transition-state theory on rev-vdW-DF2//r2SCAN+rVV10 (no better than guessing on published processes) run on bare Ru(0001) versus methylated amorphous SiO2 (a model of SiOCH), with 2.8 Si-CH3 and 1.4 OH per nm², initial uptake of tricarbonyl(trimethylenemethane)ruthenium after the inhibitor 1,3-dimethylimidazol-2-ylidene (100 Pa; a layer with a one-molecule gap in each cell wherever it stays), precursor at 10 Pa (remark: this method missed its lab check on sticking probabilities; first steps on ideal surfaces, not a film's selectivity; one patch of a glass that a learned potential made; the limits are for a further step that takes 1 s or no time; the slab may have a lower form; this approach missed its lab check on selectivity; uptake on Ru(0001) is rough; uptake on SiOCH may be too low) finished: lower bound on log10(r_uptake on Ru(0001) / r_uptake on SiOCH) at 250 °C = 1.5, lower bound on log10(r_uptake on Ru(0001) / r_uptake on SiOCH) at 350 °C = 1.2, upper estimate of log10 of the uptake rate on Ru(0001) relative to SiOCH at 250 °C = 3.9, upper estimate of log10 of the uptake rate on Ru(0001) relative to SiOCH at 350 °C = 5.3